Simulation summary

r2SCAN (on a learned potential's structures, which DFT didn't relax again where its forces were small, with any size correction from that potential's own relaxations) gives Tl2CaO4 in Fd-3m (ion: Ca, by: vacancy, directions: 3) an Em (Ca vacancy, 3D) of 0.46 eV.